First-principles data

According to HSEsol, Au₄Cu₃ (Immm, no. 71) has a theoretical band gap of 0.00 eV. According to MVS, Ag₂LaYS₄ (I4̄m2, no. 119) has a theoretical band gap of 1.23 eV. At the DFT-HSE06 level, Zr3GeO8 (I-42m) (+1.6% uniaxial strain along [001], other dimensions held) shows a theoretical band gap of 5.79 eV. According to DFT-HSE06, La2MgN3 (Immm) has a theoretical band gap of 0.00 eV. According to DFT-HSE06, Ga₄AlP₅ (I4̄m2, no. 119) has a theoretical band gap of 2.27 eV. According to mBEEF, Ti₆C₅O (C2/m, no. 12) has a theoretical band gap of 0.00 eV. At the DFT-HSE06 level, Hf₄TeS (Pmma, no. 51) shows a theoretical band gap of 0.00 eV. According to HISS, Mn₂AlIn (P4/mmm, no. 123) has a theoretical band gap of 0.00 eV. According to rev-vdW-DF2, AgAuS (C2/c, no. 15) has a theoretical band gap of 0.34 eV. According to WC, LaIn₃ (Pm3̄m, no. 221) (at the lattice parameters of CaIn₃) has a theoretical band gap of 0.00 eV. In the lab, unstrained LaIn3 (AuCu3 type, Pm-3m) shows a band gap of 0 eV (a metal, no gap). At the GW (G₀W₀@r2SCAN) level, FeO₄ (C2/c, no. 15) (at p = 1.5 GPa) shows a theoretical band gap of 2.78 eV. According to DFT-r2SCAN, ZrMo₂SnSe₈ (P2/m, no. 10) (at p = 4 GPa) has a theoretical band gap of 0.00 eV.